| compound | system | theory | remark | desorption energy of the etch product [eV] |
|---|---|---|---|---|
| AlF₃ in amorphous form | reaction AlH* + 2 F* → Al vacancy + AlHF2(g) at a top Al atom (originally bonded to 5 F), 1.39 nm² cell | ωB97M-V//r2SCAN+rVV10 | not checked against measurements; one site of one small amorphous model | 4.02 |
| a-HfO₂ with an areal fluorine density of 6.7×10¹⁴ cm⁻² | reaction Hf(acac)* + 3 F* → Hf vacancy + HfF3(acac)(g) at a top Hf atom (originally bonded to 5 F and 1 O), 1.19 nm² cell | ωB97M-V//r2SCAN+rVV10 | not checked against measurements; a state may be metastable; one patch of a glass that a learned potential made; the surface is metastable, as it has a lower form | 4.68 |
| α-Al₂O₃(0001) slab with a fluorinated surface holding 15.3 F per nm² | reaction Al(dmae)* + 2 F* → Al vacancy + AlF2(dmae)(g) (dmae = 2-dimethylaminoethoxide) at a top Al atom (originally bonded to 3 O and 3 F), 1.37 nm² cell | RPBE//r2SCAN+rVV10 | not checked against measurements | 1.03 |